Simulation summary

Compound & Symmetry & Case & Functional & Remark & Result \\
\hline
Sc2SeTe2 & R-3m & sheet, 3 layers & optB88-vdW & - & density of states within about 0.2 eV of the Fermi level 0.084 states/eV per atom \\
TiPb2S6 & P-3m1 & N at the S position (N_S) (site 1 of 3), doped with 16.7% nitrogen & PBE+D3(BJ) & - & lattice constant a 3.628 Å; lattice constant c 15.75 Å; mean distance from the doped site to its 3 nearest neighbours 2.311 Å; change in volume per atom -9.157 % \\
tetragonal zircon bismuth orthovanadate (110) surface & - & thickness t = 10.3 Å & HSEsol & - & electron affinity 4.89 eV \\
MgScZr6Si8 & C2 & - & rVV10 & doubtful: it includes the strain energy of another functional's geometry & energy of mixing from ScZr3Si4 and MgZr3Si4 in the Imm2 structure 7.873 meV/atom \\
Ga2SeS & - & isolated sheet & DFT (PBEsol) & - & electron affinity 3.84 eV \\
Na6BiSbO8 & P2 & - & DFT (PBE) & - & transverse speed of sound in a polycrystal 2.944 km/s; elastic Debye temperature 410.8 K \\
Pb2SeTe & Pmc21 & - & CHGNet 0.3.0 (machine-learned potential) & - & volume 34.0 Å³/atom \\
rock-salt yttrium monobismuthide (001) surface & - & thickness t = 12.7 Å & DFT (PBE) & - & surface energy 0.47 J/m2 \\
NaBiO3 & R-3c & - & DFT (PBEsol) & - & hole mass (harmonic mean over directions) 8.596 m_e; shear modulus (Hill average) 45.85 GPa; Young's modulus (Hill average) 119.9 GPa; elastic constant C11 195.8 GPa; elastic constant C12 71.54 GPa; elastic constant C13 64.38 GPa \\
CdZnO2 & Pmn21 & Fe at the Zn position (Fe_Zn), substitution level 1/8 & HSE06 hybrid DFT & doubtful: the moment doesn't fit the electron count, so bands are partly filled on this k-mesh & computed widest gap near the Fermi level 1.326 eV; computed gap between filled and empty levels 0.000 eV; net spin moment of the cell 4.25 μB; largest spin moment on one atom 3.766 μB \\
In2GaAl2P5 & Cm & - & DFT (PBEsol) & - & electron effective mass 0.13 m_e \\
Cd3TeS2 & Cmc21 & - & DFT (PBEsol) & - & formation energy -0.53 eV/atom \\